Simulation summary

crystal	space group	system	functional	remark	surface energy γ [J/m2]
LaO6SrTaZn	P2_1	(011) surface plane	r²SCAN	-	1.15
Fe4HfSc	P6_3mc	(10-10) surface plane	r²SCAN	-	2.20
As24BeMg15P8Si15Sn	P1	(102) surface plane	r²SCAN	-	0.79
BOSc2	Cmcm	(111) surface plane	r²SCAN	-	1.44
huttonite (thorium orthosilicate)	-	(110) surface plane	r²SCAN	-	0.79
Bi6O20P4Sr	P-1	(001) surface plane	r²SCAN	-	0.58
NScTi	F-43m	(311) surface plane	r²SCAN	-	1.95
WCoSi	Ama2	(320) surface, no spin	r²SCAN	-	3.08
GeO4Pt	Cmmm	(310) surface plane	r²SCAN	-	1.56
CrGe6Sn6Te13	P1	(010) surface plane	PBEsol	-	0.34
La2Mn3O9	C2/m	(111) surface	r²SCAN	-	1.28
LaBi2Se	Cmcm	(010) surface	rev-vdW-DF2	-	0.21
NaGe10MoTe8Se4	P3m1	(10-12) surface	r2SCAN+rVV10	-	0.39
Ba2O6TaTl	R-3	(11-23) surface plane	r²SCAN	may be polar	1.19
AlCu3Lu3Si2	Cmc2_1	(312) surface plane	r²SCAN	-	1.43
Ba3GeO	Pnma	(121) surface	r²SCAN	perhaps lowered by a distortion	0.48
rocksaline MgN2W	-	(10-13) surface plane	r²SCAN	-	2.90
Al2GaN5SiZn	P2_1	(20-3) surface plane	r²SCAN	-	2.14
ordered In0.2Al0.8N	Cmc2_1	(530) surface plane	r²SCAN	-	2.23
AcO4RbSi	Pnma	(101) surface plane	r²SCAN	-	0.75
Na2Se2Sn	P2/c	(10-2) surface plane	r²SCAN	-	0.18
cadmoselite (cadmium selenide)	-	(11-20) surface plane	r2SCAN+rVV10	-	0.44
Al5K3Te8	C2	(010) surface plane	r2SCAN+rVV10	-	0.28
C37W35	P3m1	(0001) surface plane	r²SCAN	-	3.90